{"compound": "gas-phase protonolysis Ir(hfac)(CO)₂ + HI → IrI(CO)₂ + Hhfac", "system": "Hhfac: hexafluoroacetylacetone (enol), hfac: hexafluoroacetylacetonate", "method": "transition-state theory with Eckart tunneling on r2SCAN-D4//ωB97X-D3(BJ)", "remark": "the same calculation in ωB97M-V missed its lab check on rates; a far lower saddle may exist", "log₁₀ of the second-order rate constant (cm³ molecule⁻¹ s⁻¹) in the infinite-pressure limit at 100 °C": -16.5, "log₁₀ of the second-order rate constant (cm³ molecule⁻¹ s⁻¹) in the infinite-pressure limit at 200 °C": -15.9, "log₁₀ of the second-order rate constant (cm³ molecule⁻¹ s⁻¹) in the infinite-pressure limit at 300 °C": -15.6, "log₁₀ of the second-order rate constant (cm³ molecule⁻¹ s⁻¹) in the infinite-pressure limit at 400 °C": -15.3}
{"compound": "2×1-reconstructed Si(001) with all other surface sites terminated by Cl", "system": "reaction Si2Cl6(g) → Si2Cl5* + Cl* (dissociative adsorption) at the two atoms of one dimer (bare Si and bare Si), 2.36 nm² cell", "method": "RPBE//r2SCAN+rVV10", "remark": "not checked against measurements", "reactant Ead (negative for exothermic adsorption) [eV]": 0.46, "energy of reaction from isolated reactants to product [eV]": -0.16}
{"compound": "bare TiN(111), ending in Ti", "system": "etch step CHF3(g) → CHF2 (on 3 Ti) + F (on 3 Ti) (CHF3 breaking its C-F bond), 0.93 nm² cell", "method": "r2SCAN+rVV10", "remark": "not checked against measurements; r2SCAN+rVV10's magnetism here may be an artefact", "energy barrier from the adsorbed state [eV]": 0.48, "apparent activation barrier relative to the separated reactants [eV]": 0.22, "largest cumulative energy rise between any state and a later one on the reaction pathway [eV]": 0.48}
{"compound": "monoclinic ZrO₂", "space_group": "P2₁/c", "system": "substitutional hafnium on the zirconium site complexed with substitutional tantalum on the zirconium site, charge 0, spin 1/2, about C1 symmetry, nucleus: O with 1 Ta at 2.01 Å and 2 Zr at 2.10 to 2.16 Å, 2.01 Å from the atom with the most spin", "method": "HSE06 hybrid DFT", "isotropic ¹⁷O HFCC [MHz]": 4.62, "¹⁷O dipolar hyperfine coupling T (A∥ = a_iso + 2T) [MHz]": -2.70, "¹⁷O nuclear quadrupole coupling e²Qq/h [MHz]": -1.52, "quadrupole asymmetry parameter": 0.79, "site spin magnetisation (Voronoi-cell integration) [electrons]": 0.026, "s-orbital spin population in the atom's PAW sphere [electrons]": -0.001}
{"compound": "wurtzite AlN", "space_group": "P63mc", "system": "interstitial H next to interstitial N, charge +1, C1 symmetry, local vibrational mode: the 2nd highest of 4, a bend or wag of H across its bond to N", "method": "r2SCAN meta-GGA", "Δω_harm (H→D at the defect) [cm⁻¹]": -393.4, "harmonic isotopic frequency ratio ω_H/ωD (D substituted for the H atom of the defect)": 1.339, "harmonic ¹⁴N → ¹⁵N isotope shift for the defect N atom [cm⁻¹]": -2.3, "harmonic isotopic shift on substituting ¹⁵N for ¹⁴N at a site 1.35 Å from the defect's N [cm⁻¹]": -3.4}
{"compound": "Cu replacing Al at the coincidence interface between NiAl(110) and Ru(0001)", "system": "one solute atom per 0.93 nm², matched at 8:15 surface cells, rotated by 30°, Ru strained by -0.2% and -2.2%", "method": "GGA-PBEsol", "remark": "the same calculation in r2SCAN missed its lab check; an idealized interface, with no sites tried inside the Ru; the conductor would break within itself first", "free-surface minus interface segregation energy per solute atom (Rice-Wang, negative = embrittling), with the solute on the NiAl fracture surface [eV]": 0.23}
{"compound": "clean 4H-SiC(11-20) surface", "system": "Cl atom (bonded to Si of the surface) of reacted BCl3 (split into BCl2 (on C and Si) and Cl (on Si)), coverage 0.93 per nm²", "method": "r2SCAN ΔSCF on r2SCAN+rVV10 geometries", "remark": "not checked against measurements; other products may be lower", "Cl 2p3/2 XPS chemical shift referenced to the Cl atom bonded to B in the free BCl₃ molecule [eV]": -2.68, "ΔBE_initial(Cl 2p3/2) vs. Cl bonded to B in BCl₃(g) [eV]": -0.76, "Cl 2p3/2 BE shift due to final-state effects, referenced to Cl bound to B in BCl₃ vapor [eV]": -1.92}
{"compound": "B1 MgO", "system": "substitutional nitrogen on the oxygen site complexed with substitutional sodium on the magnesium site, in its lowest form at each charge", "method": "r2SCAN meta-GGA", "remark": "the supercell may bias an open shell's anisotropy; not checked against measurements", "minimum principal component of the elastic dipole tensor for q = 0 (positive = expansive) [eV]": 5.0, "intermediate principal elastic dipole component, charge 0 (sign convention: positive = expansive) [eV]": 7.6, "maximum eigenvalue of the elastic dipole tensor Pij for q = 0 (positive = expansive) [eV]": 11.8}